Crystal & Space group & System & Theory & Formation energy [eV/atom] & measured \\
\hline
KCo$_{2}$S$_{2}$ & I4/mmm, #139 & - & DFT-r2SCAN & -0.74 & - \\
CsKO & Cmcm, #63 & - & DFT-r2SCAN & -1.02 & - \\
La$_{2}$GeI$_{2}$ & P$\bar{3}$m1, #164 & - & DFT-r2SCAN & -1.51 & - \\
CaCd$_{2}$AsP & P3m1, #156 & - & HSEsol & -0.68 & - \\
MnCo$_{4}$P & R3m, #160 & - & DFT-r2SCAN & -0.17 & - \\
LaGa$_{3}$ & P6$_{3}$/mmc, #194 & - & DFT-PBE & -0.60 & - \\
NaCr$_{2}$O$_{4}$ & C2/m, #12 & - & DFT-PBE & -1.93 & - \\
UGeTe & I4/mmm, #139 & - & DFT-r2SCAN & -0.75 & - \\
LiPO$_{3}$ & Pbcn, #60 & - & DFT-HSE06 & -2.38 & LiPO3 (monoclinic, P2/c): formation enthalpy = -1254.8 kJ/mol (298 K) \\
K2CaBi3 & P63/mmc & no spin & DFT-PBE & -0.51 & - \\
Zr4NiAl3 & Amm2 & no spin & DFT-r2SCAN & -0.47 & - \\
LiMg$_{2}$AgC$_{6}$ & P1, #1 & - & DFT-r2SCAN & 0.35 & - \\
NaMnB$_{2}$O$_{5}$ & P1, #1 & - & r2SCAN+U & -2.42 & - \\
SrEuRu$_{4}$P$_{4}$ & P4/mmm, #123 & - & DFT-r2SCAN & -1.06 & - \\
NaNbO$_{2}$ & P6$_{3}$/mmc, #194 & - & r2SCANh & -2.48 & - \\
BaNpO$_{3}$ & Pnma, #62 & - & DFT-r2SCAN & -3.43 & - \\
LiRhSi & P4/nmm, #129 & - & DFT-r2SCAN & -0.69 & - \\
TlF3 & Fd-3m & - & DFT-r2SCAN & -1.94 & TlF3 (Pnma): formation enthalpy = -573.2 kJ/mol (298 K) \\
ScPdIn & P$\bar{6}$2m, #189 & - & DFT-PBE & -0.74 & - \\
Sc$_{4}$NiSi$_{5}$ & Pmmn, #59 & - & DFT-PBE & -0.78 & - \\
LiCaPtSb & F$\bar{4}$3m, #216 & - & DFT-PBE & -0.77 & - \\
Ni4Al3Si & Im-3m & - & DFT-r2SCAN & -0.61 & - \\
Zr2Br3Cl & Pm & - & r2SCAN+rVV10 & -1.62 & - \\
BaMoRe$_{2}$As$_{3}$ & Pm, #6 & - & DFT-PBE & -0.48 & - \\
HfCoAs & F-43m & - & DFT-r2SCAN & -0.82 & - \\
Ni$_{19}$O$_{21}$ & Immm, #71 & - & r2SCAN+U & -1.11 & - \\
BaNi3O6 & P-31m & - & DFT-r2SCAN & -1.50 & - \\
montroydite (HgO) & - & - & r2SCAN+rVV10 & -0.42 & formation enthalpy = -90.8 kJ/mol (298 K) \\
KSrTiOsO6 & Fddd & - & r2SCAN+U & -2.51 & - \\
Mn$_{5}$AsTe$_{4}$ & R$\bar{3}$m, #166 & - & DFT-r2SCAN & -0.48 & - \\
MgZrCu$_{2}$Sn$_{2}$ & I$\bar{4}$2d, #122 & - & DFT-PBE & -0.27 & - \\
Li$_{3}$NiF$_{6}$ & P1, #1 & - & r2SCAN+U & -2.67 & - \\